Calculated properties

According to r²SCAN ΔSCF on r²SCAN+rVV10 geometries, a surface Ru atom (bonded to 2 H and 9 Ru; level with the adsorbate-free surface's top heavy atom; one of 3 alike) beside reacted Ta(NMe2)5 (turned into C10H31N5Ta (with H from the slab, with no bond to the surface)) on ruthenium (0001) bearing a complete H adlayer in the fcc positions (coverage 0.99 per nm²) (remark: its lab check passed, but had no case like this; other products may be lower) has a BE(Ru 3d5/2) relative to the Fermi edge with single-line experimental calibration of 279.72 eV, a ruthenium 3d5/2 core-electron binding energy shift (ΔCEBE) from the same level in the substrate of -0.28 eV, an initial-state contribution to the Ru 3d5/2 core-level shift relative to the substrate peak of -0.22 eV and a Ru 3d5/2 XPS shift due to final-state effects, measured from the substrate's own peak of -0.06 eV.
At the r²SCAN ΔSCF on r²SCAN+rVV10 geometries level, a surface Ru atom (bonded to 6 Al and 4 Ru, and to 2 C of the adsorbate; 0.2 Å above the adsorbate-free surface's top heavy atom) beside intact adsorbed NiCp2 on pristine RuAl (110) facet (coverage 1.00 per nm²) (remark: its lab check passed, but had no case like this; partly dissociated, with a bond stretched by over 18%; its calibration, in a metal, may not carry over) shows a BE(Ru 3d5/2) relative to the Fermi edge with single-line experimental calibration of 278.94 eV.